DFT results

[DFT-r2SCAN] a-HfO2 with a Ti3Ir overlayer (remark: a learned potential made the glass): metal work function after separation from the dielectric = 3.526 eV, work of adhesion W_ad for rigid separation = 3.642 J/m2
[DFT-r2SCAN] a-Al2O3 with a crystalline W3VC4 overlayer, with 2 O/nm² at the interface (remark: a learned potential made the glass): metal work function after separation from the dielectric = 5.070 eV, work of adhesion W_ad for rigid separation = 1.718 J/m2
[DFT-r2SCAN] a-ZrO2 with a crystalline Ti3Mo overlayer, with 7 O/nm² at the interface (remark: a learned potential made the glass): metal work function after separation from the dielectric = 4.271 eV, work of adhesion W_ad for rigid separation = 3.032 J/m2
[DFT-r2SCAN] a-Al2O3 with a crystalline Pt overlayer, with 7 O/nm² at the interface (remark: a learned potential made the glass): metal work function after separation from the dielectric = 6.458 eV, work of adhesion W_ad for rigid separation = 1.352 J/m2
[DFT-r2SCAN] a-HfO2 with a crystalline Ta3MoN4 overlayer (remark: a learned potential made the glass): metal work function after separation from the dielectric = 5.031 eV, work of adhesion W_ad for rigid separation = 1.308 J/m2
[DFT-r2SCAN] a-HfO2 with a Cr3Mg overlayer (remark: a learned potential made the glass): metal work function after separation from the dielectric = 3.381 eV, work of adhesion W_ad for rigid separation = 1.898 J/m2
[DFT-r2SCAN] a-ZrO2 with a crystalline W3AlC4 overlayer, with 4.5 O/nm² at the interface (remark: a learned potential made the glass): metal work function after separation from the dielectric = 5.284 eV
[DFT-r2SCAN] a-ZrO2 with a largely disordered Ti3La overlayer (remark: a learned potential made the glass): metal work function after separation from the dielectric = 3.104 eV, work of adhesion W_ad for rigid separation = 4.738 J/m2